Calculated properties

When a Si dangling bond (backed by three Si, a model of the Pb1 centre) with added F near the interface of SiO₂/Si(001) interface (Si side of interface 2, d = 0.7 Å) is calculated with DFT-HSE06 (remark: one site in one model), the net spin moment (charge state 0) is 0.00 μB, the length of the F atom's shortest bond, to Si (charge state 0) is 1.609 Å and the intrinsic atomic orbital (IAO) charge of the F atom (charge state 0) is -0.54 e.
When an N vacancy near the interface of SiO2 on GaN(1-100) (6.2 Å into the GaN from interface 2, at a site bonded to 4 Ga) is calculated with DFT-HSE06 (remark: one site in one model), the net spin moment (charge state 0) is 1 μB, the shortest distance across the vacancy, Ga-Ga (charge state 0) is 2.93 Å and the largest Hirshfeld spin of one atom, on Ga (charge state 0) is 0.18 μB.
We ran DFT-HSE06 on substrate-free 1L 2H-WSe₂ containing an intralayer B interstitial (remark: the same atoms are lower as another defect; such sites, shapes and spins missed their lab check) and found that its net spin moment (charge -1) is 0.0 μB, its distance from the B atom to its nearest neighbour, W (charge -1) is 2.15 Å and its Bader charge of the B atom (charge -1) is -0.01 e.
When an O vacancy close to the interface between SiO₂ and 4H-SiC(112̄0) (2.0 Å from interface 1 in a-SiO₂, coordinated by 2 Si) is calculated with DFT-HSE06 (remark: one site in one model; the carrier is trapped on other atoms nearby), the net spin moment (charge state -1) is 1 μB, the shortest distance across the vacancy, Si-Si (charge state -1) is 2.38 Å and the largest Hirshfeld spin of one atom, on C (charge state -1) is 0.50 μB.